We ran r²SCAN on CsKSn4Cl10 in I422 and found that its ΔE_f is -1.46 eV per atom.

When Si6GeCSn4 in No. 5 is calculated with PET-OMAD-S (machine-learned potential), the ΔE_f is 0.25 eV per atom.

We ran PET-OMat-S (machine-learned potential) on In3Al9S14 in No. 6 and found that its ΔE_f is -0.76 eV per atom.

We ran vdW-DF on a sheet of 3R-WS2 in R3m (1 layer) and found that its ΔE_f is -0.89 eV per atom.

We ran MACE-MPA-0 (machine-learned potential) on AuSr2C in No. 63 and found that its ΔE_f is 0.13 eV per atom.

We ran PBE on GaAlPSb in R3m (remark: doubtful: it includes the strain energy of another functional's geometry) and found that its ΔE_f is -0.28 eV per atom.

We ran LDA on a 2D sheet of SnZrSe4 in No. 10 (1 layer) (remark: doubtful: it includes the strain energy of another functional's geometry) and found that its ΔE_f is -0.72 eV per atom.

When NbTaLi2O6 in No. 146 is calculated with PBEsol, the ΔE_f is -2.76 eV per atom.